DFT results

Task: estimate the optB88-vdW//r2SCAN+rVV10 result for the reaction [C7H5O2]* + Ru(EtCp)2 → EtCp* + [C7H5O2]Ru(EtCp)* (Ru(EtCp)2 = bis(ethylcyclopentadienyl)ruthenium) at a full inhibitor layer of benzoic acid (bound by PhCOOH → C7H5O2* + ½ H2; 1.9 per nm²) on clean Ru(0001) surface (in-plane cell area 1.57 nm²) (remark: not checked against measurements; from a constrained structure, not a true saddle; its electronic state is in doubt).
Answer: ETS − E(separated reactants) 3.38 eV and Ea from the adsorbed state 4.50 eV

Q: What does transition-state theory on r2SCAN+rVV10 give for the reaction F* + HfCp(NMe2)3 → NMe2* + Hf(C5H5)F(NMe2)2 (HfCp(NMe2)3 = (cyclopentadienyl)tris(dimethylamido)hafnium) on a-HfO₂ (F coverage: 6.7 nm⁻²) (in-plane cell area 1.19 nm², pressure of the gas 10 Pa) (remark: this method missed its lab check on sticking probabilities; one patch of a glass that a learned potential made; the saddle may be that of another motion; the slab has a lower form)?
A: The base-10 logarithm of the per-site net rate in s⁻¹ at 150 °C, assuming no competing reactions is -0.8, the base-10 logarithm of the per-site net rate in s⁻¹ at 250 °C, assuming no competing reactions is 3.5, the base-10 logarithm of the per-site net rate in s⁻¹ at 350 °C, assuming no competing reactions is 4.0 and the base-10 logarithm of the per-site net rate in s⁻¹ at 450 °C, assuming no competing reactions is 3.6.

Task: estimate the optB88-vdW//r2SCAN+rVV10 result for the reaction MoO2Cl2 → MoOCl2* + O* at a full inhibitor layer of CF3C2H4SH (bound by CF3C2H4SH → C3H4SF3* + ½ H2; 5.9 per nm²), less one molecule per cell, on bare Mo(110) (1.54 nm² cell) (remark: not checked against measurements; other bonds change too; the inhibitors move aside, over an unknown barrier; the reference layer relaxed to a lower form).
Answer: reaction energy with the products still adsorbed, referenced to the separated reactants -3.10 eV

Q: What does transition-state theory on rev-vdW-DF2//r2SCAN+rVV10 give for RuO4 adsorbed on a full inhibitor layer of 1-hexyne (bound by BuCCH → C6H9* + ½ H2; 5.6 per nm²), less one molecule per cell, on bare TiN(100) slab (in-plane cell area 1.78 nm²) (remark: not checked against measurements; its electronic state is in doubt; the adsorbed precursor is ionized, so this holds only at about one per cell; with estimated vibrations)?
A: The kB T² d ln k_des/dT for molecular desorption at 250 °C is 0.72 eV, the log10(k_des/s⁻¹) for molecular desorption at 150 °C is 6.8, the log10(k_des/s⁻¹) for molecular desorption at 250 °C is 8.5 and the log10(k_des/s⁻¹) for molecular desorption at 350 °C is 9.6.

Q: What does r2SCAN+rVV10 give for the reaction Hf(MeCp)2Me(OMe) → Hf(MeCp)2(OMe)* + Me* (Hf(MeCp)2Me(OMe) = methoxo(methyl)bis(methylcyclopentadienyl)hafnium) at a full inhibitor layer of aniline (bound by aniline → C6H6N* + ½ H2; 2.7 per nm²) on bare W(110) (1.48 nm² cell) (remark: not checked against measurements; a product has no bond to the surface, and might desorb)?
A: The reaction energy with the products still adsorbed, referenced to the separated reactants is 2.19 eV.

Q: What does transition-state theory on r2SCAN+rVV10 give for the reaction O-H* + Mo(MeCp)(CO)2(NO) → O-Mo(CO)2(NO)* + MeCpH (Mo(MeCp)(CO)2(NO) = dicarbonyl(methylcyclopentadienyl)(nitrosyl)molybdenum) at a full inhibitor layer of (dimethylamino)trimethylsilane (bound by SiMe3(NMe2) + H* → SiC3H9* + C2H7N; 2.8 per nm²), less one molecule per cell, on a-SiO₂ with a surface OH coverage of 4.1 per nm² (in-plane cell area 1.45 nm², pressure of the gas 10 Pa) (remark: not checked against measurements; includes a rearrangement of the surface; one patch of a glass that a learned potential made; the slab has a lower form; with estimated vibrations)?
A: The Arrhenius activation energy of the gaseous product's desorption step, 250 °C is 0.68 eV, the log10 of the prefactor of desorption of the gaseous product in s⁻¹ at 250 °C is 17.6 and the decadic logarithm of the rate constant for release of the gaseous product from the surface in s⁻¹ at 250 °C is 11.0.

Task: estimate the HSE06-D3(BJ)//r2SCAN+rVV10 result for the reaction O-H* + MoO2(acac)2 → O-MoO2(acac)* + Hacac (MoO2(acac)2 = bis(acetylacetonato)dioxomolybdenum) on Cu₂O(100) with a bridging OH density of 5.6 nm⁻², as a model of the native oxide on Cu (in-plane cell area 1.43 nm²) (remark: r2SCAN+rVV10 missed its lab check on barriers; a lower path may exist; crowded by its periodic images; the saddle covers only part of the step).
Answer: ETS − E(separated reactants) -1.04 eV

Task: estimate the r2SCAN+rVV10 result for the reaction Mo(cht)(CO)3 → C10H7MoO3* + H* (by C-H scission, on the surface's metal atoms; Mo(cht)(CO)3 = tricarbonyl(cycloheptatriene)molybdenum) on distorted cubic TaN(100), bare (in-plane cell area 1.54 nm²) (remark: this method missed its lab check on barriers; a structure isn't fully relaxed; its electronic state is in doubt; the adsorbed molecule has a nearly broken bond; the ideal slab's distortion is peculiar to this cell).
Answer: Ea from the adsorbed state 0.93 eV

Q: What does transition-state theory on rev-vdW-DF2//r2SCAN+rVV10 give for HfCl4 adsorbed on a full inhibitor layer of butylsilane (bound by SiH3(nBu) → SiC4H11* + ½ H2; 6.1 per nm²), less one molecule per cell, on clean Cu(111) surface (in-plane cell area 1.48 nm², pressure of the gas 10 Pa) (remark: not checked against measurements; with estimated vibrations)?
A: The common logarithm of the fraction of sites occupied by the intact molecule at equilibrium at 250 °C, disregarding reactions is -9.6.

Task: estimate the r2SCAN+rVV10 result for H2O adsorbed on a full inhibitor layer of (dimethylamino)trimethylsilane (bound by SiMe3(NMe2) + H* → SiC3H9* + C2H7N; 2.5 per nm²) on disordered RuO₂ adlayer on Ru(0001) with surface OH coverage of 3.8 per nm² (model of native RuOx on Ru) (in-plane cell area 1.57 nm²) (remark: one patch of a glass that a learned potential made).
Answer: change in the cell's dipole moment on adsorption (positive if its positive end points outward) -0.01 e Å, ΔΦ 0.02 eV, ZPE correction to the adsorption energy 0.12 eV and molar entropy of adsorption (harmonic) at 250 °C and 1 bar -166 J/(mol K)

Q: What does transition-state theory on r2SCAN+rVV10 give for the reaction Mo(CO)6 → Mo(CO)5* + CO at a full inhibitor layer of octylphosphonic acid (bound by OctPO3H2 → OctPO3H2*; 4.5 per nm²), less one molecule per cell, on a-Al₂O₃ with a surface OH coverage of 7.2 per nm² (in-plane cell area 1.11 nm², pressure of the gas 10 Pa) (remark: not checked against measurements; a higher saddle may lie on the way; an unconfirmed saddle; one patch of a glass that a learned potential made; the reference layer relaxed to a lower form; the separated products may be too high; the slab has a lower form; with estimated vibrations)?
A: The base-10 logarithm of the per-site net rate in s⁻¹ at 150 °C, assuming no competing reactions is -22.6, the base-10 logarithm of the per-site net rate in s⁻¹ at 250 °C, assuming no competing reactions is -18.4 and the base-10 logarithm of the per-site net rate in s⁻¹ at 350 °C, assuming no competing reactions is -15.4.

Task: estimate the transition-state theory on HSE06-D3(BJ)//r2SCAN+rVV10 result for the reaction O-H* + MoO2Cl2 → O-MoO2Cl* + HCl at a full inhibitor layer of acetylacetone (enol) (bound by Hacac + OH* → C5H7O2* + H2O; 2.8 per nm²) on wurtzite CoO(0001) with 5.7 bridging OH per nm² (a model of cobalt's native oxide) (1.40 nm² cell, gas at 10 Pa) (remark: not checked against measurements; from a constrained structure, not a true saddle; its electronic state is in doubt; the top may be a constrained point on the way into the layer; the true top may be higher; with estimated vibrations).
Answer: base-10 logarithm of the per-site net rate in s⁻¹ at 250 °C, assuming no competing reactions -9.7 and base-10 logarithm of the per-site net rate in s⁻¹ at 400 °C, assuming no competing reactions -4.6

Task: estimate the r2SCAN+rVV10 result for a full inhibitor layer of (dimethylamino)trimethylsilane (bound by SiMe3(NMe2) → SiC5H14N* + ½ H2) on clean Ir(111) surface (1.59 nm² slab cell, inhibitor loading 1.9 molecules/nm²).
Answer: mean surface-adsorbate C-Ir bond length 2.11 Å, mean surface-adsorbate N-Ir bond length 2.27 Å, average Bader charge on each molecule's largest adsorbed fragment -0.09 e and Δμz of the cell relative to the uninhibited surface, with z along the outward normal and positive meaning positive end outward 1.86 e Å

Task: estimate the transition-state theory on r2SCAN+rVV10 result for MoOCl4 adsorbed on Si(100)-(2×1), with one H on each dimer atom (1.18 nm² cell, gas at 10 Pa) (remark: not checked against measurements; an electron probably moves on adsorption).
Answer: common logarithm of the fraction of sites occupied by the intact molecule at equilibrium at 250 °C, disregarding reactions -6.2

Task: estimate the r2SCAN+rVV10 result for the reaction Ru(C6H6)(chd·H)* + H2 → RuH(C6H6)* + chd·H2 on amorphous WO3 with 4.1 OH per nm² (a model of tungsten's native oxide), carrying the product of O-H* + Ru(C6H6)(chd) → O-Ru(C6H6)(chd·H)* (in-plane cell area 1.46 nm²) (remark: not checked against measurements; one patch of a glass that a learned potential made; other bonds change too; the gaseous product is hardly bound there).
Answer: reaction energy with the products still adsorbed, referenced to the separated reactants 0.28 eV

Task: estimate the transition-state theory on optB88-vdW//r2SCAN+rVV10 result for the reaction Ru(tmm)(CO)3 → Ru(tmm)(CO)2* + CO (Ru(tmm)(CO)3 = tricarbonyl(trimethylenemethane)ruthenium) at a full inhibitor layer of pinacolborane (bound by HBpin + H* → BC6H12O2* + H2; 1.7 per nm²) on amorphous Si₃N₄ surface with 4.3 NH₂ nm⁻² and 4.3 NH nm⁻² (in-plane cell area 1.16 nm², pressure of the gas 10 Pa) (remark: not checked against measurements; from a constrained structure, not a true saddle; its edge-sharing tetrahedra may be unusually reactive; one patch of a glass that a learned potential made; the constraint may raise the top; the slab has a lower form; with estimated vibrations).
Answer: log10 of the first-order rate constant for reaction of the adsorbed species, in s⁻¹, at 250 °C -15.5